amorphous magnesium silicon strontium oxynitride (Mg0.48Si0.36Sr0.16O0.989N0.247) / a learned potential / dens. 3.181 g/cm³ / number density 77.759 atoms/nm³ / mean coordination of the cations 4.823
amorphous Ge41Sn13Se27Te19 / r2SCAN with HSE06's shift (remark: a learned potential made the glass; this method failed a lab check: Tauc gap, between like materials) / theoretical optical band gap Eg from the Tauc plot 0.523 eV